{"compound": "InGaZnO₄ in the amorphous phase", "system": "In atom (bonded to 5 O; to 6 O without the defect; 3.76 Å from the defect) at interstitial H (charge +1; as a hydroxyl; nearest metals Ga at 2.4 Å, In at 2.6 Å, Ga at 2.8 Å, Ga at 2.9 Å and Zn at 3.0 Å)", "method": "HSE06 on r2SCAN geometries", "remark": "such values missed their lab check, which had only other elements; a learned potential made the glass; includes a lasting rearrangement of the glass", "¹¹⁵In quadrupolar coupling constant C_Q [MHz]": 156}
{"compound": "a-In–Ga–Zn–O with cation ratio In:Ga:Zn = 2:1:1", "system": "In atom (bonded to 5 O; 3.45 Å from the defect) at interstitial H (charge -1; as H on metal; nearest metals In at 1.8 Å, Ga at 2.4 Å, In at 2.6 Å, In at 3.2 Å and Zn at 3.4 Å)", "method": "LAK on r2SCAN geometries", "remark": "such values missed their lab check, which had only other elements; a learned potential made the glass; usually not the lowest form at this charge; includes a lasting rearrangement of the glass", "¹¹⁵In quadrupolar coupling constant C_Q [MHz]": -137}
{"compound": "amorphous In2O3", "system": "In atom (bonded to 5 O; to 6 O without the defect; 3.51 Å from the defect) at an O vacancy holding one H (charge +1; as H on metal; the missing O was bonded to 4 In; nearest metals In at 1.8 Å, In at 2.6 Å, In at 2.6 Å, In at 3.6 Å and In at 3.6 Å)", "method": "r²SCAN", "remark": "such values missed their lab check, which had only other elements; a learned potential made the glass; includes a lasting rearrangement of the glass", "¹¹⁵In quadrupolar coupling constant C_Q [MHz]": 133, "quadrupole asymmetry parameter η": 0.70}
{"compound": "In-Ga-O in the amorphous phase (In:Ga at. ratio 1:1)", "system": "In atom (bonded to 6 O; 3.02 Å from the defect) at interstitial H (charge +1; as a hydroxyl; nearest metals Ga at 2.5 Å, Ga at 2.6 Å, In at 2.7 Å, In at 3.0 Å and In at 3.0 Å)", "method": "LAK on r2SCAN geometries", "remark": "such values missed their lab check, which had only other elements; a learned potential made the glass", "¹¹⁵In quadrupolar coupling constant C_Q [MHz]": 329}
{"compound": "a-In–Ga–Zn–O with cation ratio In:Ga:Zn = 3:1:2", "system": "In atom (bonded to 6 O; 3.27 Å from the defect) at interstitial H (charge -1; as H on metal; nearest metals In at 1.7 Å, In at 3.1 Å, In at 3.3 Å, Ga at 3.6 Å and Zn at 3.7 Å)", "method": "HSE06 on r2SCAN geometries", "remark": "such values missed their lab check, which had only other elements; a learned potential made the glass; usually not the lowest form at this charge", "¹¹⁵In quadrupolar coupling constant C_Q [MHz]": 273}
{"compound": "In-Zn-O in the amorphous phase (In:Zn at. ratio 1:1)", "system": "In atom (bonded to 6 O at 2.16 to 2.25 Å), melt-quench model no. 3, without defects", "method": "LAK on r2SCAN geometries", "remark": "such values missed their lab check, which had only other elements; a learned potential made the glass", "¹¹⁵In quadrupolar coupling constant C_Q [MHz]": 121}
{"compound": "In-Zn-O in the amorphous phase (In:Zn at. ratio 5:1)", "system": "In atom (bonded to 5 O; to 6 O without the defect; 2.62 Å from the defect) at an O vacancy holding one H (charge +1; as H on metal; the missing O was bonded to 4 In and 1 Zn; nearest metals Zn at 1.9 Å, In at 2.4 Å, In at 2.6 Å, In at 2.8 Å and In at 2.8 Å)", "method": "LAK on r2SCAN geometries", "remark": "such values missed their lab check, which had only other elements; a learned potential made the glass", "¹¹⁵In quadrupolar coupling constant C_Q [MHz]": -186}
{"compound": "amorphous In-Ga-Zn oxide (In:Ga:Zn = 10:1:1)", "system": "In atom (bonded to 5 O at 2.04 to 2.33 Å), defect-free, quenched sample 4", "method": "HSE06 on r2SCAN geometries", "remark": "such values missed their lab check, which had only other elements; a learned potential made the glass", "¹¹⁵In quadrupolar coupling constant C_Q [MHz]": 186}
{"compound": "a-In–Ga–Zn–O with cation ratio In:Ga:Zn = 1:2:1", "system": "In atom (bonded to 5 O; 3.73 Å from the defect) at an O vacancy (charge 0; the missing O was bonded to 1 Ga and 3 Zn; nearest metals Zn at 1.5 Å, Zn at 1.6 Å, Zn at 1.6 Å, Ga at 2.7 Å and In at 3.5 Å)", "method": "r²SCAN", "remark": "such values missed their lab check, which had only other elements; a learned potential made the glass", "¹¹⁵In quadrupolar coupling constant C_Q [MHz]": -119, "quadrupole asymmetry parameter η": 0.43}
{"compound": "a-In–Ga–Zn–O with cation ratio In:Ga:Zn = 3:2:1", "system": "In atom (bonded to 6 O; 3.70 Å from the defect) at an O vacancy (charge +2; the missing O was bonded to 2 In and 1 Ga; nearest metals In at 2.0 Å, In at 2.4 Å, Ga at 2.6 Å, Ga at 3.0 Å and Ga at 3.4 Å)", "method": "r²SCAN", "remark": "such values missed their lab check, which had only other elements; a learned potential made the glass; the sign means little, as η is near 1", "¹¹⁵In quadrupolar coupling constant C_Q [MHz]": -168, "quadrupole asymmetry parameter η": 0.97}
{"compound": "a-In–Ga–Zn–O with cation ratio In:Ga:Zn = 2:2:1", "system": "In atom (with a share of the trapped electrons; neighbours O at 2.15, 2.18, 2.27, 2.31 and 2.39 Å; nearest metal In at 2.83 Å; 2.74 Å from the defect) at interstitial H (charge -1; as a hydroxyl; nearest metals Ga at 2.4 Å, In at 2.6 Å, In at 2.7 Å, In at 3.2 Å and In at 3.2 Å)", "method": "HSE06 on r2SCAN geometries", "remark": "such values missed their lab check, which had only other elements; a learned potential made the glass; metals trap two of the electrons, and in HSE06 such forms are almost never as stable as charge +1; includes a lasting rearrangement of the glass", "¹¹⁵In quadrupolar coupling constant C_Q [MHz]": -280, "quadrupole asymmetry parameter η": 0.29}
{"compound": "a-In–Ga–Zn–O with cation ratio In:Ga:Zn = 2:1:2", "system": "In atom (bonded to 5 O; to 6 O without the defect; 2.45 Å from the defect) at an O vacancy (charge 0; the missing O was bonded to 2 In and 2 Zn; nearest metals Zn at 1.8 Å, In at 1.9 Å, Zn at 2.2 Å, In at 2.5 Å and In at 2.9 Å)", "method": "HSE06 on r2SCAN geometries", "remark": "such values missed their lab check, which had only other elements; a learned potential made the glass; it may ionize in a larger cell", "¹¹⁵In quadrupolar coupling constant C_Q [MHz]": 287}